{"formula": "Mg3RhAu", "sg": "Cmcm, orthorhombic", "xc": "DFT-r2SCAN", "mean Bader basin volume V_Bader of Mg [Å³]": 6.3, "mean Bader basin volume V_Bader of Rh [Å³]": 32.6, "mean Bader basin volume V_Bader of Au [Å³]": 33.2}
{"formula": "La2Zn3GaAl4", "sg": "P-4m2, tetragonal", "xc": "DFT-r2SCAN", "mean Bader basin volume V_Bader of La [Å³]": 23.2, "mean Bader basin volume V_Bader of Zn [Å³]": 23.5, "mean Bader basin volume V_Bader of Ga [Å³]": 24.6, "mean Bader basin volume V_Bader of Al [Å³]": 14.5}
{"formula": "Co3AlSi5", "sg": "C2/c, monoclinic", "xc": "DFT-r2SCAN", "mean Bader basin volume V_Bader of Co [Å³]": 14.8, "mean Bader basin volume V_Bader of Al [Å³]": 5.0, "mean Bader basin volume V_Bader of Si [Å³]": 13.3}
{"formula": "Tl3NpBr6", "sg": "P2_1/c, monoclinic", "xc": "r²SCAN+U", "mean Bader basin volume V_Bader of Tl [Å³]": 33.7, "mean Bader basin volume V_Bader of Np [Å³]": 22.1, "mean Bader basin volume V_Bader of Br [Å³]": 41.2}
{"formula": "La8Co2N", "sg": "C2/m, monoclinic", "xc": "DFT-r2SCAN", "mean Bader basin volume V_Bader of La [Å³]": 32.3, "mean Bader basin volume V_Bader of Co [Å³]": 25.5, "mean Bader basin volume V_Bader of N [Å³]": 15.4}
{"formula": "Ti8O13", "sg": "R-3, rhombohedral", "xc": "r²SCAN+U", "mean Bader basin volume V_Bader of Ti [Å³]": 8.1, "mean Bader basin volume V_Bader of O [Å³]": 14.1}
{"formula": "Fe8Si2B3", "sg": "Pmmn", "xc": "DFT-r2SCAN", "mean Bader basin volume V_Bader of Fe [Å³]": 10.0, "mean Bader basin volume V_Bader of Si [Å³]": 13.0, "mean Bader basin volume V_Bader of B [Å³]": 7.6}
{"formula": "Sr2Pt4In3Sb", "sg": "P-4m2, tetragonal", "xc": "DFT-r2SCAN", "mean Bader basin volume V_Bader of Sr [Å³]": 19.5, "mean Bader basin volume V_Bader of Pt [Å³]": 27.9, "mean Bader basin volume V_Bader of In [Å³]": 19.8, "mean Bader basin volume V_Bader of Sb [Å³]": 24.3}